Calculated properties

ZrO2/crystalline Ni3Ta interface, with 7 O/nm² at the interface by r²SCAN (remark: a learned potential made the glass) -> work function of the metal surface exposed by separating the interface 5.290 eV, unrelaxed W_sep 3.653 J m⁻²
P-4m2 AlInP2(100) [zincblende (110)] on Im-3 IrP3(110) by r²SCAN+rVV10 -> work of interfacial separation 2.03 J m⁻², smallest cross-interface atomic separation 2.18 angstrom, interface dipole barrier 0.34 eV
6H-SiC(0001)–CoSi2 interface by r²SCAN -> interface energy E_int 1.68 J m⁻²
monolayer antimonene stacked on monolayer BiOBr by HSE06 with r²SCAN's spin-orbit shift (remark: unreliable, as it has next to no gap) -> calculated band gap E_g of the bottom layer 3.083 eV, calculated band gap E_g of the top layer 1.466 eV
AgInTe2(110)/YF3(111) stack by r²SCAN+rVV10 -> work of interfacial separation 0.48 J m⁻², smallest cross-interface atomic separation 2.22 angstrom, interface dipole barrier 0.57 eV
HfO2/Ni3Al interface by r²SCAN (remark: a learned potential made the glass; this method failed a lab check: effective work function on HfO₂) -> effective workfunction Φ_eff 4.020 eV
Cu3Au(111)/Zn(0001) stack by r²SCAN+rVV10 -> work of interfacial separation 2.44 J m⁻², smallest cross-interface atomic separation 2.60 angstrom, ΔΦ (film relative to the substrate) 0.80 eV
AlN(10-10)–ScB12 interface by r²SCAN with HSE06 band edges (remark: this method failed its lab check) -> electron injection barrier 2.36 eV, hole injection barrier 3.25 eV